When a freestanding 1.13-nm-thick (110)-oriented thin film of MoSi2 in I4/mmm (5 atomic layers, with 5.6 N atoms/nm² adsorbed in an ordered layer on the top face) is calculated with DFT-r2SCAN, the perpendicular offset Δz of N above the highest-lying atom of the film is 0.93 Å and the shortest N(ads)–Si interatomic distance is 1.72 Å.